Simulation summary

The Nb-La pair (Nb_Hf–La_Hf) in baddeleyite-type hafnium oxide (lowest formation energy configuration for each q) was studied in HSE (remark: not checked against measurements), where its V_rel (q = +1, EF = VBM) equals 11.0 Å³ and its V_rel (q = +1, EF = CBM) equals 11.0 Å³.